Simulation summary

## BiSrBaSbO6 (No. 8)
r2SCAN+D4 results
remark: doubtful: the cell and its end members may not have kept one structure
ΔH_mix relative to Ba2BiSbO6 (C2/m) and Sr2BiSbO6 (C2/m): 8.414 meV/atom